Calculated properties

triclinic C40H60N2O6 [#2], at 4 GPa by PET-OMAD-S+D3(BJ) (machine-learned potential) (remark: without LO-TO splitting) => highest zone-center phonon 3157 cm-1